Computed values

Q: What does mBEEF give for Ir on the Co site (Ir_Co) in Co₂HfSi₂ in I4/mmm (on 1 of 10 sublattice sites) (remark: doubtful: it includes the strain energy of another functional's geometry)?
A: The substitution energy is -0.33 eV.

Q: What does MACE-MPA-0 (machine-learned potential) give for Ag on the In site (Ag_In) in LaInAl in P31m (on 1 of 9 sublattice sites)?
A: The substitution energy is 0.13 eV.

Task: estimate the PET-MAD-S 1.6 (machine-learned potential) result for Ga substituting for Ge in Y2CdGe2 in P4/mbm (1 in 12).
Answer: substitution energy 0.23 eV

Q: What does MS0 give for Pb on the Ga site (Pb_Ga) (site 2 of 5) in In₃Ga₅As₇Sb in P1 (on 1 of 10 sublattice sites) (remark: doubtful: it includes the strain energy of another functional's geometry)?
A: The substitution energy is 1.31 eV.

Task: estimate the DFT (LDA) result for Pb on the In site (Pb_In) (4-fold site) in MgLa₂Zn₄In₃ in C222 (on 1 of 9 sublattice sites) (remark: doubtful: it includes the strain energy of another functional's geometry).
Answer: substitution energy 0.10 eV

Task: estimate the DFT (PBEsol) result for Cl on the O site (Cl_O) in BaZnOS (barium zinc oxysulfide) in P3m1 (on 1 of 9 sublattice sites) (remark: doubtful: two programs disagree under PBEsol).
Answer: substitution energy 2.74 eV

Q: What does DFT (PBEsol) give for F on the O site (F_O) (2-fold site) in Bi₂WO₆ (bismuth tungsten oxide) in P4₂/mnm (on 1 of 24 sublattice sites)?
A: The substitution energy is -0.29 eV.

Q: What does DFT (r2SCAN) give for Si on the C site (Si_C) (next to 6 Ti) in HfTiGaC in P3̄m1 (on 1 of 8 sublattice sites)?
A: The substitution energy is 2.83 eV.

Q: What does BEEF-vdW give for vanadium on the Fe site in L12 FePd₃ (on 1 of 8 sublattice sites)?
A: The substitution energy is -0.36 eV.

Q: What does r2SCAN+rVV10 give for Zn on the Ga site (Zn_Ga) (site 2 of 8) in ordered GaP₀.₁₂₅As₀.₈₇₅ in Cm (on 1 of 16 sublattice sites) (remark: doubtful: it includes the strain energy of another functional's geometry)?
A: The substitution energy is 0.80 eV.

Q: What does N12 give for Sr substituting for La in La4Rh in I41/amd (1 in 24) (remark: doubtful: it includes the strain energy of another functional's geometry)?
A: The substitution energy is 0.60 eV.

Task: estimate the hybrid DFT (HSE06) result for Na on the Li site (Na_Li) (6-fold site) in Li₂MgCoF₆ in R3 (on 1 of 8 sublattice sites) (remark: doubtful: it includes the strain energy of another functional's geometry).
Answer: substitution energy 0.61 eV

Task: estimate the hybrid DFT (HSE06) result for Zn on the Cu site (Zn_Cu) in KNaCuAs in P2₁/m (on 1 of 8 sublattice sites) (remark: doubtful: it includes the strain energy of another functional's geometry).
Answer: substitution energy 0.86 eV

Q: What does hybrid DFT (HSE06) give for Zn on the Cu site (Zn_Cu) in SrCuAs in P6₃/mmc (on 1 of 8 sublattice sites) (remark: doubtful: it includes the strain energy of another functional's geometry)?
A: The substitution energy is 0.80 eV.

Q: What does hybrid DFT (HSE06) give for F substituting for O (site 2 of 4) in SiO2 in Pmma (1 in 24) (remark: doubtful: the cell's symmetry or starting geometry may have kept it from a lower structure)?
A: The substitution energy is 3.62 eV.

Task: estimate the hybrid DFT (HSE06) result for Ti on the vanadium site (Ti_V) in NaCaVO₄ in Cmcm (on 1 of 4 sublattice sites) (remark: doubtful: it includes the strain energy of another functional's geometry).
Answer: substitution energy 1.97 eV

Q: What does DFT (r2SCAN) give for Cl substituting for Te (site 2 of 2) in Pd13Te3 in Fd-3m (1 in 6)?
A: The substitution energy is 1.58 eV.

Q: What does r2SCAN+D3(BJ) give for Sb at a substitutional site (Sb_Se) in t-elemental selenium (on 1 of 27 sublattice sites) (remark: doubtful)?
A: The substitution energy is 0.17 eV.

Q: What does TM give for Y on the Hf site (Y_Hf) in HfVMn₄ in F4̄3m (on 1 of 4 sublattice sites) (remark: doubtful: it includes the strain energy of another functional's geometry)?
A: The substitution energy is 1.78 eV.

Task: estimate the vdW-DF2 result for Si on the Pt site (Si_Pt) in NiAs-type PtSn in P6₃/mmc (on 1 of 16 sublattice sites) (remark: doubtful: it includes the strain energy of another functional's geometry).
Answer: substitution energy 1.87 eV

Q: What does DFT (LDA) give for Nb on the Ta site (Nb_Ta) (site 1 of 2) in LaYTa₂O₈ in C2 (on 1 of 4 sublattice sites) (remark: doubtful: it includes the strain energy of another functional's geometry)?
A: The substitution energy is 0.49 eV.

Q: What does DFT (PBEsol) give for Se on the Bi site (Se_Bi) in Rb₂KAu₃Bi₂ in R3̄m (on 1 of 8 sublattice sites) (remark: doubtful)?
A: The substitution energy is -0.57 eV.

Q: What does BLYP give for Au on the Zr site (Au_Zr) in AlB2-type zirconium boride (on 1 of 8 sublattice sites) (remark: doubtful: it includes the strain energy of another functional's geometry)?
A: The substitution energy is 5.95 eV.

Task: estimate the MACE-MPA-0+D3(BJ) (machine-learned potential) result for Zn substituting for Ga (site 1 of 2) in InGa2Al3Sb6 in Pm (1 in 8).
Answer: substitution energy 0.30 eV